Simulation summary

Crystal & Symmetry & Method & Effective mass of electrons [mₑ] & expt. \\
\hline
fcc Ar & Fm$\bar{3}$m & DFT-LDA & 0.49 & electron mass 0.5 m_e (solid, from Wannier series of Xe impurity, impurity exciton spectra) \\